1. hexagonal AuTi4N3 (space group No. 194): r²SCAN volume-normalised absorption cross-section of a small spherical particle in water over 400–700 nm 23 μm²/μm³, volume-normalised absorption cross-section of a small spherical particle in water over 700–1350 nm 3.8 μm²/μm³
2. SrCaPt4 (space group F-43m): r²SCAN volume-normalised absorption cross-section of a small spherical particle in water over 400–700 nm 21 μm²/μm³, volume-normalised absorption cross-section of a small spherical particle in water over 700–1350 nm 4.9 μm²/μm³
3. trigonal InTi3S6 (space group No. 164): r²SCAN+rVV10 volume-normalised absorption cross-section of a small spherical particle in water over 400–700 nm 17 μm²/μm³, volume-normalised absorption cross-section of a small spherical particle in water over 700–1350 nm 6.0 μm²/μm³
4. tetragonal NdCoGe (space group No. 129): r²SCAN volume-normalised absorption cross-section of a small spherical particle in water over 400–700 nm 15 μm²/μm³, volume-normalised absorption cross-section of a small spherical particle in water over 700–1350 nm 6.2 μm²/μm³
5. monoclinic La2IrAg (space group No. 11): r²SCAN volume-normalised absorption cross-section of a small spherical particle in water over 400–700 nm 16 μm²/μm³, volume-normalised absorption cross-section of a small spherical particle in water over 700–1350 nm 8.0 μm²/μm³
6. cubic V2FeGa (space group No. 216): r²SCAN volume-normalised absorption cross-section of a small spherical particle in water over 400–700 nm 9.1 μm²/μm³, volume-normalised absorption cross-section of a small spherical particle in water over 700–1350 nm 2.9 μm²/μm³
7. La2IrGa2 (space group C2/m): r²SCAN volume-normalised absorption cross-section of a small spherical particle in water over 400–700 nm 19 μm²/μm³, volume-normalised absorption cross-section of a small spherical particle in water over 700–1350 nm 5.6 μm²/μm³
8. rhombohedral La8PtSe4S3 (space group No. 166): r²SCAN+rVV10 volume-normalised absorption cross-section of a small spherical particle in water over 400–700 nm 24 μm²/μm³, volume-normalised absorption cross-section of a small spherical particle in water over 700–1350 nm 13 μm²/μm³
9. cubic TiWCrMn (space group No. 216): r²SCAN volume-normalised absorption cross-section of a small spherical particle in water over 400–700 nm 7.3 μm²/μm³, volume-normalised absorption cross-section of a small spherical particle in water over 700–1350 nm 4.4 μm²/μm³
10. tetragonal SrAuZn2Al (space group No. 107): r²SCAN volume-normalised absorption cross-section of a small spherical particle in water over 400–700 nm 21 μm²/μm³, volume-normalised absorption cross-section of a small spherical particle in water over 700–1350 nm 3.6 μm²/μm³
11. BaMg2Ir2 (space group I4/mmm): r²SCAN volume-normalised absorption cross-section of a small spherical particle in water over 400–700 nm 12 μm²/μm³, volume-normalised absorption cross-section of a small spherical particle in water over 700–1350 nm 3.3 μm²/μm³
12. ZrGa2-type TiAl2: r²SCAN volume-normalised absorption cross-section of a small spherical particle in water over 400–700 nm 15 μm²/μm³, volume-normalised absorption cross-section of a small spherical particle in water over 700–1350 nm 5.2 μm²/μm³
13. tetragonal La2AuGa7 (space group No. 115): r²SCAN volume-normalised absorption cross-section of a small spherical particle in water over 400–700 nm 12 μm²/μm³, volume-normalised absorption cross-section of a small spherical particle in water over 700–1350 nm 3.7 μm²/μm³
14. orthorhombic W2MoB (space group No. 63): r²SCAN volume-normalised absorption cross-section of a small spherical particle in water over 400–700 nm 10 μm²/μm³, volume-normalised absorption cross-section of a small spherical particle in water over 700–1350 nm 3.8 μm²/μm³
15. cubic Ba3Ir4Sn4 (space group No. 217): r²SCAN volume-normalised absorption cross-section of a small spherical particle in water over 400–700 nm 14 μm²/μm³, volume-normalised absorption cross-section of a small spherical particle in water over 700–1350 nm 5.9 μm²/μm³
16. orthorhombic Au5Ga (space group No. 65): r²SCAN volume-normalised absorption cross-section of a small spherical particle in water over 400–700 nm 23 μm²/μm³, volume-normalised absorption cross-section of a small spherical particle in water over 700–1350 nm 2.4 μm²/μm³
17. Y2AgGa9 (space group P4/mmm): r²SCAN volume-normalised absorption cross-section of a small spherical particle in water over 400–700 nm 7.8 μm²/μm³, volume-normalised absorption cross-section of a small spherical particle in water over 700–1350 nm 2.6 μm²/μm³
18. hexagonal ZrWIr6 (space group No. 187): r²SCAN volume-normalised absorption cross-section of a small spherical particle in water over 400–700 nm 7.1 μm²/μm³, volume-normalised absorption cross-section of a small spherical particle in water over 700–1350 nm 3.4 μm²/μm³
19. tetragonal Sr2Pt4SnBi3 (space group No. 115): r²SCAN+rVV10 volume-normalised absorption cross-section of a small spherical particle in water over 400–700 nm 23 μm²/μm³, volume-normalised absorption cross-section of a small spherical particle in water over 700–1350 nm 7.1 μm²/μm³
20. monoclinic SrAs2 (space group No. 11): r²SCAN+rVV10 volume-normalised absorption cross-section of a small spherical particle in water over 400–700 nm 9.3 μm²/μm³, volume-normalised absorption cross-section of a small spherical particle in water over 700–1350 nm 2.9 μm²/μm³
21. RbBaAg2Te4 (space group I4mm): r²SCAN+rVV10 volume-normalised absorption cross-section of a small spherical particle in water over 400–700 nm 19 μm²/μm³, volume-normalised absorption cross-section of a small spherical particle in water over 700–1350 nm 12 μm²/μm³
22. orthorhombic Y3Al4 (space group No. 63): r²SCAN volume-normalised absorption cross-section of a small spherical particle in water over 400–700 nm 18 μm²/μm³, volume-normalised absorption cross-section of a small spherical particle in water over 700–1350 nm 7.4 μm²/μm³
23. orthorhombic SrMgZn10 (space group No. 47): r²SCAN volume-normalised absorption cross-section of a small spherical particle in water over 400–700 nm 10 μm²/μm³, volume-normalised absorption cross-section of a small spherical particle in water over 700–1350 nm 3.6 μm²/μm³
24. cubic Pr3Tl (space group No. 221): r²SCAN volume-normalised absorption cross-section of a small spherical particle in water over 400–700 nm 19 μm²/μm³, volume-normalised absorption cross-section of a small spherical particle in water over 700–1350 nm 4.0 μm²/μm³
25. tetragonal Sr2ScPd4Ge3 (space group No. 115): r²SCAN volume-normalised absorption cross-section of a small spherical particle in water over 400–700 nm 24 μm²/μm³, volume-normalised absorption cross-section of a small spherical particle in water over 700–1350 nm 8.2 μm²/μm³
26. monoclinic Au6Zn2Al (space group No. 12): r²SCAN volume-normalised absorption cross-section of a small spherical particle in water over 400–700 nm 18 μm²/μm³, volume-normalised absorption cross-section of a small spherical particle in water over 700–1350 nm 2.8 μm²/μm³
27. orthorhombic TiTa2Pt (space group No. 40): r²SCAN volume-normalised absorption cross-section of a small spherical particle in water over 400–700 nm 11 μm²/μm³, volume-normalised absorption cross-section of a small spherical particle in water over 700–1350 nm 2.8 μm²/μm³
28. tetragonal Sr2Pd3PtSn4 (space group No. 115): r²SCAN volume-normalised absorption cross-section of a small spherical particle in water over 400–700 nm 36 μm²/μm³, volume-normalised absorption cross-section of a small spherical particle in water over 700–1350 nm 4.2 μm²/μm³
29. orthorhombic Mg2Zn5Ga3 (space group No. 72): r²SCAN volume-normalised absorption cross-section of a small spherical particle in water over 400–700 nm 9.4 μm²/μm³, volume-normalised absorption cross-section of a small spherical particle in water over 700–1350 nm 2.9 μm²/μm³
30. orthorhombic CuAuAl2 (space group No. 25): r²SCAN volume-normalised absorption cross-section of a small spherical particle in water over 400–700 nm 11 μm²/μm³, volume-normalised absorption cross-section of a small spherical particle in water over 700–1350 nm 2.8 μm²/μm³
31. SrCuSi3 (space group I4mm): r²SCAN volume-normalised absorption cross-section of a small spherical particle in water over 400–700 nm 10 μm²/μm³, volume-normalised absorption cross-section of a small spherical particle in water over 700–1350 nm 4.6 μm²/μm³
32. monoclinic Cu2Au2Zn7 (space group No. 12): r²SCAN volume-normalised absorption cross-section of a small spherical particle in water over 400–700 nm 12 μm²/μm³, volume-normalised absorption cross-section of a small spherical particle in water over 700–1350 nm 3.6 μm²/μm³